First-principles data

Task: estimate the DFT-HSE06 result for a neutral tellurium-site vacancy in silver indium telluride (P-4m2, no. 115) (32-atom cell, from the pure elements) (remark: doubtful: it includes the strain energy of another functional's geometry).
Answer: ΔEf 2.22 eV

Q: What does DFT-HSE06 give for a neutral rubidium-site vacancy (site 1 of 2) in RbSbS₂ (P-1, no. 2) (32-atom cell, from the pure elements) (remark: doubtful: it includes the strain energy of another functional's geometry)?
A: The ΔEf is 3.46 eV.

Q: What does mBEEF give for a neutral Nb vacancy (site 2 of 3) in Zr3Nb3C2N4 (P4mm) (48-atom cell, from the pure elements) (remark: doubtful: it includes the strain energy of another functional's geometry)?
A: The ΔEf is 3.00 eV.

Q: What does PET-OMat-S (machine-learned potential) give for a neutral lanthanum-on-strontium antisite defect in SrLa₂Ag (P4mm, no. 99) (32-atom cell, from the pure elements)?
A: The ΔEf is 0.15 eV.

Task: estimate the DFT-r2SCAN result for a neutral scandium-site vacancy in BaScAsO₅ (C2/c, no. 15) (32-atom cell, from the pure elements) (remark: doubtful: the cell isn't fully relaxed).
Answer: ΔEf 12.92 eV

Task: estimate the r²SCAN+rVV10 result for a neutral native oxygen interstitial in Rb₂FeSe₂O₆ (R-3m, no. 166) (44-atom cell, from the pure elements) (remark: doubtful: it includes the strain energy of another functional's geometry).
Answer: ΔEf -0.58 eV

Task: estimate the DFT-PBEsol result for a neutral cadmium-site vacancy (site 1 of 6) in Cd₆STe₅ (P3m1, no. 156) (36-atom cell, from the pure elements).
Answer: ΔEf 2.73 eV

Q: What does DFT-PBEsol give for a neutral scandium-on-yttrium antisite defect in YScAgIn (F-43m, no. 216) (32-atom cell, from the pure elements)?
A: The ΔEf is 0.08 eV.

Task: estimate the DFT-r2SCAN result for a neutral copper-on-scandium antisite defect in YSc₂Cu (Cmcm, no. 63) (32-atom cell, from the pure elements).
Answer: ΔEf 0.64 eV

Task: estimate the optPBE-vdW result for a neutral niobium-site vacancy (site 6 of 6) in TaNb₁₄Ir (Cmmm, no. 65) (32-atom cell, from the pure elements) (remark: doubtful: it includes the strain energy of another functional's geometry).
Answer: ΔEf 2.84 eV

Task: estimate the DFT-HSE06 result for a neutral Ge vacancy (site 1 of 3) in Ca2Pt3PdGe4 (P-4m2) (30-atom cell, from the pure elements) (remark: doubtful: it includes the strain energy of another functional's geometry).
Answer: ΔEf 1.31 eV

Q: What does PET-MAD-S 1.6 (machine-learned potential) give for a neutral palladium-on-zinc antisite defect in Sr₂PdZn (R3m, no. 160) (28-atom cell, from the pure elements)?
A: The ΔEf is -0.36 eV.